{"formula": "YTh3", "sg": "Pm-3m", "case": "(111) surface, 8.6 Å film", "xc": "GGA-PBEsol", "electron work function [eV]": 3.71}